Formula	Space group	Case	Theory	IP [eV]
Mn1 S6 Ti2	P-31m, no. 162	(0001)-oriented surface	r²SCAN	6.05
BaSrMgP2	Cmc21	(130) surface	r²SCAN+rVV10	3.15
Ba1 O4 Sn3	R3m, no. 160	(11-20)-oriented surface	r²SCAN	5.36
Sb3 Se4	C2/m, no. 12	(2 0 1)-oriented surface	r²SCAN+rVV10	4.86
Ge3 O12 Sb4	I-43d, no. 220	(1 1 0)-oriented surface	r²SCAN	6.41
Ba1 O2 Rb2	Pbcn, no. 60	(1 0 0)-oriented surface	r²SCAN	2.18
Ag2 Ge1 Sr1 Te4	I222, no. 23	(0 1 0)-oriented surface	r²SCAN	5.15
Y4Zr3O12	P-1	(111) surface	r²SCAN	6.34
Hf3 O8 Ti1	P-1, no. 2	(-1 1 2)-oriented surface	r²SCAN	7.14
magnesium antimonate	P42/mnm, no. 136	(1 1 0)-oriented surface	r²SCAN	7.68
Al2 Si1 Te1	C2/m, no. 12	(0 0 1)-oriented surface	r²SCAN+rVV10	4.54
Be1 S2 Zn1	R3m, no. 160	(11-20)-oriented surface	r²SCAN+rVV10	6.35